First-principles data

hydroxylated α-Al2O3(0001), with 15.3 bridging OH per nm², reaction O-H* + CoCp2 → O-Co(C5H5)* + CpH (first ligand exchange), 1.37 nm² cell by r2SCAN+rVV10 (remark: its electronic state is in doubt) -> length of the newly formed Co-O bond in the product 1.88 angstrom